DFT results

Compound  Space group  Case  Method  Remark  Result
InAl3Sb4(010) slab  Cm, #8  11.1 Å film  HSE12  -  computed E_g^dir 1.673 eV
antifluorite K2OsBr6  -  S on the Br site, 16.7% S  r2SCAN  doubtful: two programs disagree under PBEsol  589 nm extinction coefficient 0.972
Pb2SeTe(100) slab  I4_1/amd, #141  6.3 Å film  LDA  doubtful: it includes the strain energy of another functional's geometry  γ_surf 0.26 J m-2
MgAuBiTe3  P21/m  (100) surface, 8.4 Å film  r2SCAN  -  workfunction 3.87 eV